Formula & System & Theory & Remark & Electron affinity [eV] \\
\hline
BrCrO & 2D form, at the lattice parameters of CrOCl & DFT (r2SCAN) & - & 4.5 \\
CrGe$_2$MoTe$_6$ & 2D form, uniaxial strain ε$_{yy}$ = +1%, y in-plane and ⊥ shortest lattice vector & PW91 & - & 4.8 \\
SSe$_3$Sn$_2$ & 2D form & DFT-PBE & - & 5.3 \\
MgO$_2$Sn & 2D form & DFT-PBE & - & 2.8 \\
FeGaI$_2$O$_2$ & 2D form & rSCAN & doubtful & 5.1 \\
Pb$_2$SSe & 2D form, under an in-plane biaxial strain of +2% & vdW-DF-cx & doubtful & 3.2 \\
CuInP2Se6 & sheet & DFT (r2SCAN) & - & 4.3 \\
Bi4TeSe5 & sheet & DFT-PBEsol & doubtful & 5.1 \\
Re2Se3S & sheet, -0.75% biaxial strain in its plane & DFT-PBEsol & doubtful & 3.9 \\
In$_4$S$_2$SeTe & 2D form & DFT (r2SCAN) & doubtful & 4.1 \\
BiSbSeTe$_2$ & 2D form, under an in-plane biaxial strain of +1% & rVV10 & doubtful & 4.9 \\
Se$_2$Zr & 2D form, at the lattice parameters of PtSe$_2$ & DFT-PBE & - & 5.3 \\
AlIn$_{4}$GaTe$_{3}$Se$_{3}$ & nanosheet & DFT-PBE & doubtful & 4.0 \\
GeSb$_2$Se$_4$ & 2D form, uniaxial strain ε$_{yy}$ = +1%, y in-plane and ⊥ shortest lattice vector & rev-vdW-DF2 & doubtful & 5.0 \\
MgO & 2D form & MS2 & - & 1.8 \\
PSi & 2D form & PBEsol+D3(BJ) & - & 4.1 \\
Te$_2$W & 2D form, under an in-plane biaxial strain of +3% & revPBE & - & 3.9 \\
Se$_2$Sn & 2D form, at the lattice parameters of ZrSe$_2$ & optB88-vdW & - & 5.4 \\
Br$_2$HfN$_2$Zr & 2D form & DFT (LDA) & doubtful & 4.6 \\
Br$_6$SnZn & 2D form, under an in-plane biaxial strain of +2% & RPBE+D3 & - & 5.1 \\
BiI$_3$ & 2D form & hybrid DFT (HSE06) & - & 3.9 \\
BaBrI & 2D form & DFT (r2SCAN) & doubtful & 2.5 \\
GaTe & sheet & rSCAN & - & 3.8 \\
InSbSe$_3$ & 2D form & DFT-PBEsol & doubtful & 4.6 \\
BiSbI6 & sheet, +1% uniaxial strain along a shortest lattice vector & hybrid DFT (HSE06) & - & 4.0 \\
Mo$_2$S$_3$Se & 2D form & DFT (r2SCAN) & doubtful & 4.1 \\
Sb$_2$SeTe$_2$ & 2D form, under an in-plane biaxial strain of +2% & DFT-PBE & - & 4.3 \\
CdI$_2$ & 2D form, under an in-plane biaxial strain of -1% & DFT (r2SCAN) & - & 3.7 \\
Bi$_3$SbSe$_3$Te$_3$ & 2D form & hybrid DFT (HSE06) & - & 4.8 \\
MnI2 & sheet & DFT-PBE & - & 4.3 \\
GeS & 2D form & WC & - & 3.4 \\
Sn2GeS6 & sheet & DFT-PBEsol & - & 5.4 \\